First-principles data

With PBEsol on HSE06 geometries, we obtain for Be on C's site next to N on C's site in C (Fd-3m) (charge +1, spin 1, about C3v symmetry) a total beryllium spin population of 0.18 electrons, a total carbon spin population of 1.81 electrons and a total nitrogen spin population of 0.01 electrons. With PBEsol on HSE06 geometries, we obtain for Be on Si's site next to Ti on Si's site in 4H-SiC (P63mc) (4H polytype, charge -1, spin 1/2, on the hexagonal site of Si and the quasi-cubic site of Si, about C1 symmetry) a total beryllium spin population of 0.05 electrons, a total carbon spin population of 0.86 electrons, a total silicon spin population of 0.07 electrons and a total titanium spin population of 0.02 electrons.